CoYC [P4<sub>2</sub>/mmc] by DFT (r2SCAN) → heat of formation -0.37 eV/atom
NiZnGe<sub>2</sub>O<sub>6</sub> [R3] by r²SCAN+U → heat of formation -1.75 eV/atom
TiHfRa<sub>2</sub>O<sub>6</sub> [Fm-3m] by hybrid DFT (HSE06) → heat of formation -3.22 eV/atom
Ba2TiNbO6 [Fm-3m] by r²SCAN+rVV10 → heat of formation -3.36 eV/atom